Crystal & Symmetry & Method & Effective mass of holes in the a–b plane [m_0] & c-axis hole effective mass [m_0] \\
\hline
Rb3KTl4Cl8 & R-3m & r2SCAN+rVV10 & 5.0 & 3.6 \\